DFT results

A sheet of In3Sb3SeS5Te3 was studied in PET-MAD-S 1.6 (machine-learned potential), where its formation energy equals -0.43 eV per atom.
A neutral Cu monovacancy (V_Cu) in Cu2NF [P-4m2, No. 115] (32-atom cell) was studied in PBE, where its density of states within about 0.4 eV of the Fermi level equals 0.411 states/eV per atom.
Within PBE, ordered Sn0.5Ge0.5O2 [P-42_1m, No. 113] (remark: doubtful: it includes the strain energy of another functional's geometry) is found to have a formation energy of -1.58 eV per atom.
Within PBEsol, a nanosheet of Bi2BrI2Cl3 is found to have a mean distance to the nearest neighbour of 2.814 Å, a height between the outermost atoms of 3.594 Å, a lattice constant a of 7.268 Å, a lattice constant b of 12.48 Å, a mean distance from I to its 2 nearest neighbours of 3.057 Å and a mean distance from Cl to its 2 nearest neighbours of 2.734 Å.
Within PBE+D3(BJ), TaMoS4 [P-6m2] is found to have a density of states within about 0.4 eV of the Fermi level of 0.327 states/eV per atom.
An Ag substitutional on Hg (Ag_Hg) in Cs2HgS2 [P2_1/c, No. 14] (1 in 6) was studied in PET-OMat-S (machine-learned potential), where its substitution energy equals 0.93 eV.
Within PBEsol, the (010) surface of CdZnO2 [Pmn21] (12.2 Å film) is found to have a mean distance to the nearest neighbour of 1.973 Å, a distance between the film's outermost nuclei of 11.01 Å and a shortest distance between two atoms of 1.905 Å.
ordered Zr0.5Ti0.5N (10-10) [R-3m, No. 166] (5.3 Å film) was studied in optB86b-vdW, where its density of states within about 0.2 eV of the Fermi level equals 0.573 states/eV per atom.
Within PBEsol, a neutral Ni monovacancy (V_Ni) (site 4 of 4) in ordered NiSi0.25Ge0.75 [Pm, No. 6] (32-atom cell) is found to have a density of states within about 0.4 eV of the Fermi level of 0.315 states/eV per atom.
ordered PtGe0.5Si0.5 [Pmma, No. 51] was studied in PET-OMAD-S (machine-learned potential) (remark: without LO-TO splitting), where its highest zone-center phonon frequency equals 340 cm⁻¹.
Within r2SCAN, a vanadium substitutional on Hf (next to 1 C and 2 N) in Hf4CN [Cmmm, No. 65] (25% V) is found to have a density of states within about 0.4 eV of the Fermi level of 0.505 states/eV per atom.
C49 TiSi2 (001) (3.6 Å film) was studied in PBE, where its density of states within about 0.2 eV of the Fermi level equals 0.691 states/eV per atom.
A neutral Ga vacancy in YGa2 [P6/mmm] (24-atom cell, Ga-rich) was studied in r2SCAN, where its formation energy equals 1.95 eV.
Al5GaP2As3Sb [Cm, No. 8] was studied in PBEsol, where its theoretical band gap equals 0.85 eV.
The (001) surface of Cu2NiSn [Cmcm] (6.5 Å film) was studied in PBE, where its surface energy equals 1.01 J/m².
Ge2HfSi3N8 [Pm, No. 6] was studied in PET-OMAD-S (machine-learned potential), where its volume equals 11.9 Å³ per atom.
A nanosheet of orthorhombic GeSe (2 layers) was studied in rev-vdW-DF2 (remark: doubtful), where its cleavage energy equals 0.48 J/m².
ordered MoS1.5Te0.5 [P3m1, No. 156] was studied in r2SCAN+D3(BJ), where its lattice constant a equals 3.254 Å and its lattice constant c equals 12.75 Å.
A B substitutional on C (B_C) (next to 3 Si and 1 Sn) in GeSiCSn [Pm, No. 6] (8.33% B) was studied in PBEsol, where its density of states within about 0.4 eV of the Fermi level equals 0.079 states/eV per atom.
In3GaP2As2 (010) [Cm, No. 8] (4.2 Å film) was studied in PBE, where its electron affinity equals 3.66 eV.
Within PBE, Ti4Ni3PtSi4 [P-43m, No. 215] is found to have a formation energy of -0.79 eV per atom.
Within PBE, a Sb substitutional on Se (Sb_Se) in a sheet of PtSe2 (7.14% Sb) (remark: doubtful) is found to have a work function of 5.40 eV.
Within HSE06, Sc3InAlN5 (010) [Imm2, No. 44] (6.7 Å film) is found to have an electron affinity of 2.45 eV.
When BaSe (Fm-3m) is measured, the band gap is 3.42 eV (NaCl type, single crystal, 2 K, indirect, X conduction band to Γ valence band). Within HSE06@PBE, rock-salt BaSe [Fm-3m, No. 225] is found to have a theoretical band gap of 2.77 eV.